DFT results

Calculations on the reaction N2H4* → NH2NH* + H* on Ru(0001) precovered with 1.3 (EtCp) per nm² (1.59 nm² cell) with optB88-vdW//rev-vdW-DF2 (remark: the same calculation in rev-vdW-DF2 missed its lab check on clean surfaces' barriers; any barrier to entering the layer is left out) yield an apparent activation barrier, referenced to the gas-phase reactant of -0.52 eV.
Calculations on Mo(111): cyclo[CH(CH$_2$CH$_3$)CH$_2$CH$_2$CH$_2$CH$_2$CH$_2$]* → cyclo[C(CH$_2$CH$_3$)CH$_2$CH$_2$CH$_2$CH$_2$CH$_2$]* + H* with RPBE//rev-vdW-DF2 yield an apparent activation barrier, referenced to the gas-phase reactant of 1.31 eV.
With RPBE//rev-vdW-DF2, we obtain for the reaction Rh(C2H4)2(Cp)* → Rh(cyclo[CCHCHCHCH])(C2H4)2* + H* on Rh(111) precovered with 10.2 O per nm² (1.57 nm² cell) (remark: any barrier to entering the layer is left out) an apparent activation barrier, referenced to the gas-phase reactant of 1.37 eV.